DFT results

formula  symmetry  functional  net magnetization [μ_B/atom]
Na2C2  Pa-3  r2SCAN meta-GGA  0.00